First-principles data

## CdSi in Cmcm
vdW-DF-cx results
DOS within ~0.4 eV of EF: 0.348 states/eV per atom

## In₃GaAsN₂Sb in Cm
PBEsol results
DOS within ~0.4 eV of EF: 0.172 states/eV per atom

## Ta₂NbMoS₈ in Pmm2
HSE06+D3(BJ) results
DOS within ~0.4 eV of EF: 0.375 states/eV per atom

## BaYLiAg in I4/mmm
vdW-DF-cx results
DOS within ~0.4 eV of EF: 0.950 states/eV per atom
highest Γ-point phonon frequency of the simulation cell: 319.2 1/cm

## Ni₃Sn in I4/mmm
PBEsol results
DOS within ~0.4 eV of EF: 0.919 states/eV per atom

## Ni₈Al₃C in P422
PBEsol results
DOS within ~0.4 eV of EF: 0.690 states/eV per atom
modulus of rigidity (Hill average): 34.66 GPa
E_VRH: 96.92 GPa
C11: 240.8 GPa
C12: 191.2 GPa
C13: 116.5 GPa

## Au₄Mg₃In₅ in P4̄3m
OFR2 results
DOS within ~0.4 eV of EF: 0.366 states/eV per atom

## Zr₂CrMnFe₂ in C2/m
r²SCAN+rVV10 results
remark: doubtful
DOS within ~0.4 eV of EF: 0.859 states/eV per atom
spin polarisation in the vicinity of the Fermi level: 6.66 %
maximum atom-resolved spin moment: 2.967 μ_B
formation energy referenced to the R3̄m phases of Zr₂CrMn₃ and Zr₂CrFe₃: -70.53 meV/atom